Computed values

ordered AlIn₀.₅Ga₀.₅O₃ [R3, rhombohedral], keeping the Sc₂InGaO₆ lattice; HSEsol; computed energy gap 3.52 eV
Sn3SSe5, sheet, +1% biaxial strain in its plane; HSE03; computed energy gap 1.37 eV
HfZr3O8 [Amm2], +2.25% uniaxial strain along [010]; rev-vdW-DF2; computed energy gap 4.03 eV
h-boron nitride, biaxially strained by -2% in the (0001) plane; GLLB-SC; computed energy gap 6.54 eV; vs expt.: unstrained BN (hexagonal, P63/mmc): band gap = 6.4 eV (approximate)
Ni-Cu compound NiCu₅ [C2/m, monoclinic]; MS2; computed energy gap 0.00 eV
ordered Ga₀.₅Al₀.₅As [P3m1, trigonal]; DFT-PBE; computed energy gap 0.76 eV
Co2NiSi6 [Fmmm]; DFT-PBE; computed energy gap 0.00 eV
ScTlTe2 [I4/mcm]; DFT-PBE; computed energy gap 1.14 eV
Ni-Cu compound NiCu₃ [Cmmm, orthorhombic], biaxially strained by -1.2% in the (100) plane; DFT-r2SCAN; computed energy gap 0.00 eV; vs expt.: unstrained Cu0.75Ni0.25 (alloy, Fm-3m): band gap = 0 eV (metallic, no gap)
LuAl3O6 [R3]; DFT-PBE; computed energy gap 5.08 eV
Ba2FeNbO6 [P4/mmm]; WC (remark: not the ground state); computed energy gap 0.00 eV
ScYSi₂O₇ [C2, monoclinic], ordering with C2 symmetry, 100% of pairs unlike; DFT-PBEsol; computed energy gap 4.58 eV
TlSbPF [R3m, rhombohedral], uniaxially strained by +0.75% along [11̄00]; DFT (LDA) (remark: doubtful: it relaxed to a cell whose proportions differ from the given one's by over 8%); computed energy gap 0.00 eV
ordered Mg₀.₅Zn₀.₅Te₀.₂₅Se₀.₇₅ [R3m, rhombohedral]; PBE0; computed energy gap 2.18 eV
hafnium tungsten oxide HfWO₅ [I4mm, tetragonal]; DFT-PBEsol; computed energy gap 1.48 eV
TaNBr [P3̄m1, trigonal], biaxially strained by +3% in the (0001) plane; PBE+D3(BJ); computed energy gap 0.00 eV